[SevenNet-0 (machine-learned potential)] TbNaO₂ (C2/m), 50% unlike-species pairs, P2/m ordering: V/N = 14 Å³/atom
[DFT-LDA] Ga₂NiIr₂CrTi₂ (P4̄m2): E_form = -0.6 eV atom⁻¹
[HSE06 hybrid DFT] Cu₁₀Pd₄CoFe (C2/m): calculated electronic band gap = 0.0 eV
[DFT-LDA] AsOI (P1̄): calculated smallest valence-to-conduction band gap at the same k-point = 1.616 eV
[mTASK] SnMg₃Si₂O₈ (C2/m), ε_biax = -2% in the (100) plane: calculated smallest valence-to-conduction band gap at the same k-point = 3.802 eV
[DFT (PBEsol)] YLuIn2O6 (P-3m1): calculated electronic band gap = 1.9 eV
[DD-r2SCANH] YGeTaO₆ (P312), ε_biax = -3% in the (0001) plane: photon energy at which the absorption coefficient reaches 10 μm⁻¹ = 6.948 eV, reflectance (589 nm) = 9.890 %, n at 589 nm = 1.917, optical extinction coefficient at a wavelength of 589 nm = 0.000, n at 193 nm = 2.363, optical extinction coefficient at a wavelength of 193 nm = 0.002
[PET-OMat-S (machine-learned potential)] Zn₃Cr₄Hf (P4/mmm) (remark: not the ground state; without LO-TO splitting): maximum zone-center phonon frequency (no LO-TO splitting) = 214 cm^-1
[r2SCAN+D3(BJ)] NbMo3Se6Te2 (P3m1), -0.8% biaxial strain in the (0001) plane: cell parameter a = 3.371 Å, unit cell dimension c = 26.50 Å, mass per unit volume = 7.068 g/cm^3, avg. NN distance r_NN = 2.573 Å, d_min(Mo–first shell) = 2.528 Å, distance from Mo to its farthest first-shell neighbor = 2.703 Å
[r2SCAN+rVV10] W₂NbS₅Te (Cm): calculated electronic band gap = 0.0 eV
[MACE-MPA-0 (machine-learned potential)] ordered FeW₀.₅Mo₀.₅S₄ (Imm2) (remark: doubtful: it includes the strain energy of another functional's geometry): E_form = -0.5 eV atom⁻¹
[rVV10] ReMoTiSe₆ (P3m1) (remark: doubtful): near-E_F spin polarization = 17.09 %
[MACE-MPA-0 (machine-learned potential)] GaCdMn₄C₂ (P6̄m2): E_form = -0.1 eV atom⁻¹
[HSE06 hybrid DFT] CuMgP (P4/nmm): lowest Γ-point phonon frequency excluding acoustic modes (imaginary reported as negative) = 119.5 cm^-1
[r2SCAN+D3(BJ)] C₃Se₂ (Cmce): E_form = 0.8 eV atom⁻¹
[DFT-LDA] Zr5CrN6 (C2/m) (remark: not the ground state): total magnetic moment per atom = 0.2 μ_B/atom
[PBEsol+DMFT] CrMn₂Si (I4/mmm): maximum dynamically screened moment of a d shell in the paramagnetic state = 1.600 μB, largest equal-time local magnetic moment of any d shell = 2.385 μB, quasiparticle mass renormalisation = 2.623
[BEEF-vdW] AlMnLa (Imma): total magnetic moment per atom = 0.0 μ_B/atom
[HSE06 hybrid DFT] CuPN₂ (I4̄2d), ε_biax = -0.8% in the (100) plane: V/N = 9 Å³/atom
[MACE-MPA-0 (machine-learned potential)] InZr₃ (P6₃/mmc): lowest Γ-point phonon frequency excluding acoustic modes (imaginary reported as negative) = 61.84 cm^-1
[DFT (PBEsol)] In₅N₂P₂Sb (R3m): V/N = 23 Å³/atom
[HSE06 hybrid DFT] ZnPb₃S₄ (P4̄3m), lattice fixed to that of Pb₃ZnSe₄: calculated electronic band gap = 1.0 eV
[non-SCC DFTB+LJ (tight binding)] C30H18 (C2/c), at 2 GPa: effective mass of electrons = 4.04 m₀
[HSE06 hybrid DFT] In₂Pd₄Zr₃ (P3̄m1), at 9 GPa: DOS near E_F (about ±0.2 eV) = 0.357 states/eV per atom